First-principles data

According to CHGNet 0.3.0+D3(BJ) (machine-learned potential), C₂₀H₁₄F₄O₄ (P1̄, No. 2) (at 0.5 GPa) (remark: without LO-TO splitting) has a highest Γ-point phonon frequency of 3373 cm⁻¹. According to r2SCAN, Co₄Au₅In (P4/mmm, No. 123) (remark: doubtful: it relaxed to a cell whose proportions differ from the given one's by over 8%) has a DOS within ~0.2 eV of E_F of 0.512 states/eV per atom, a near-E_F spin polarization of -45.80 % and a max. atomic spin moment m_s of 2.124 μ_B.